Calculated properties

Crystal	Symmetry	Functional	Incompressibility [GPa]
Au3 Hf2 Rh1	P4mm	SevenNet-0 (machine-learned potential)	167